Calculated properties

Calculations on KSrNb2O6 (P4/mmm) with DFT-r2SCAN yield a modulus of rigidity (G) of 110 GPa and an E-modulus of 278 GPa.

Calculations on rhombohedral V₃N₂ (R3̄c, no. 167) with DFT-r2SCAN yield a modulus of rigidity (G) of 137 GPa and an E-modulus of 357 GPa.